DFT results

When Co (hcp, P63/mmc) is measured, the work function is 5 eV. We ran DFT (PBEsol) on a cobalt(2-1-10) slab (P6$_{3}$/mmc, #194) (miscut from (10-10), no reconstruction, short first interlayer spacing on the terrace, lowest-energy step-edge termination (PBEsol), minimum coordination number 7 at Co) (remark: not checked against measurements) and found that its WF is 4.50 eV.
When a Zn atom (neighbours O at 1.94, 1.96, 2.03 and 2.19 Å; nearest metal Zn at 3.08 Å; 7.52 Å from the defect) at an O vacancy holding one H (charge 0; as H on metal; the missing O was bonded to 2 In and 2 Zn; nearest metals In at 2.0 Å, Zn at 2.1 Å, Zn at 2.3 Å, In at 2.6 Å and Zn at 2.7 Å) in amorphous ternary oxide containing indium and zinc in a mole ratio of 1 to 3 is calculated with r2SCAN meta-GGA (remark: a learned potential made the glass; it may ionize in a larger cell; this form is never the stable one in HSE06), the s contribution to the local spin moment in the PAW sphere is 0.004 electrons, the on-site p spin magnetisation within the PAW radius is 0.003 electrons and the n$_{d}$↑ − n$_{d}$↓ in the atom's PAW sphere is 0.002 electrons.
We ran HSE06 hybrid DFT on substitutional F on the O site neighboring substitutional F on the O site in alpha-aluminum oxide (R-3c, #167) (charge +1, spin 1/2, about C2 symmetry, nucleus: Al with 4 O at 1.80 to 1.99 Å, with the most spin, mean of 2 alike) (remark: this charge is never the stable one) and found that its ²⁷Al quadrupolar coupling constant is -1.90 MHz, its EFG asymmetry parameter η is 0.48, its N↑ − N↓ in the atom's Voronoi cell is 0.228 electrons, its atomic s spin population ρ$_{s}$ (PAW sphere) is 0.064 electrons, its spin-up minus spin-down p occupation in the atom's PAW sphere is 0.055 electrons and its atomic d spin population ρ$_{d}$ (PAW sphere) is 0.013 electrons.
We ran HSE06 hybrid DFT on substitutional Sc on the Mg site neighboring H at an interstitial site in magnesia (lowest-energy configuration for each charge state) (remark: not checked against measurements) and found that its relaxation volume ΔV$_{rel}$ of the 0 charge state is 11.3 Å^3, its rate of change of formation energy with (001) in-plane biaxial tensile strain at charge 0 is -160 meV/%, its minimum ∂E$_{form}$/∂ε over orientations, uniaxial tension along [110] with lateral relaxation, charge state 0 is -77 meV/% and its dE_f/dε for uniaxial stress ∥ [110] (ε > 0 in tension, q = 0, max. over orientations) is -76 meV/%.